According to DFT (r2SCAN), CuMgSr2Zn2 (Ibam) has a worst-axis resistivity scaling figure of merit ρ0 × λ of 41.9 ×10⁻¹⁶ Ω m².
At the DFT (r2SCAN) level, SrRh6Si4 (P-6m2) shows an average net Bader charge per Sr atom of 1.35 e, an average net Bader charge per Rh atom of -0.65 e and an average net Bader charge per Si atom of 0.64 e.
According to r2SCAN+rVV10, Br6Na5Tl (C2/m) has an electron effective mass mn* (density of states) of 1.4 m_e, a CB effective density of states at 300 K of 4e+19 cm⁻³, an energy offset of the second conduction band from the first of 0.49 eV, a hole effective mass of 2.2 m_e, an effective hole mass for density of states calculations of 4.2 m_e and an effective valence band density of states (300 K) of 2.2e+20 cm⁻³.
At the DFT (r2SCAN) level, Cu3IrNi4 (P2/c) shows a mean atomic volume of 11 Å³/atom.
According to DFT (r2SCAN), Ca2Ni2Ge2N (C2/m) has an imaginary part of the dielectric constant due to interband transitions at 3 eV of 8.9 and an imaginary part of the dielectric constant due to interband transitions at 5 eV of 5.8.
At the DFT (r2SCAN) level, LaNd2O4PrSe3 (Amm2) shows an energy separation ΔE to the next valence band of 0.01 eV.
At the DFT (r2SCAN) level, Pd5Pt4Au (P4/mmm) shows a number of electrons in occupied 4d states per Pd atom of 9.3, a palladium 4d band centre (filled states only, Fermi level at zero) of -2.67 eV, a number of electrons in occupied 5d states per Pt atom of 8.9, a platinum 5d band centre (filled states only, Fermi level at zero) of -3.10 eV, a number of electrons in occupied 5d states per Au atom of 9.7 and a gold 5d band centre (filled states only, Fermi level at zero) of -4.08 eV.
At the DFT (r2SCAN) level, CuPtSe3 (C2/m) shows a bare conduction-electron plasma energy Ep of 2.48 eV, a lowest unscreened intraband plasma energy over electric-field directions of 1.38 eV, a lowest volume plasmon energy Ep of 20.00 eV, a percentage of solar radiation absorbed by an opaque slab of 52 %, a visible light transmission (VLT) through a 10 nm film of 25 % and a hyperbolic bandwidth of 0.00 eV.